Relaxed structures from a DFT study of the aqueous cleavage of the Ga-N bond of Ga(OH)2(H2O)-NH2 (a cluster model of GaN) by acid hydrolysis with H3O⁺; 3 further explicit waters, hydrolysis

They can include metastable forms and fragments. Learned potentials proposed many of the starting structures.

The reactants' complex (1 Ga, 15 H, 1 N and 7 O atoms, charge +1, singlet), relaxed in B3LYP-D4 in a continuum of water:
24
pbc="F F F"
O 0.948 0.485 0.643
Ga 0.323 -0.483 -0.885
O 1.049 -2.152 -0.684
O 0.58 0.498 -2.411
N -1.653 -0.502 -0.643
O -0.043 2.875 0.648
O -0.405 2.995 -2.026
O 0.541 -0.801 2.849
O 0.299 -3.225 1.679
H 0.776 0.023 1.537
H -0.303 -0.566 3.266
H 1.502 0.494 -2.711
H 0.423 -1.731 2.516
H -1.914 -0.879 0.275
H -2.047 0.443 -0.707
H -0.211 3.013 -0.324
H -2.121 -1.077 -1.352
H 0.583 3.568 0.906
H -0.057 2.09 -2.241
H -1.33 2.991 -2.318
H 0.966 -3.866 1.967
H 0.912 -2.713 -1.463
H 0.595 -2.921 0.78
H 0.591 1.439 0.698
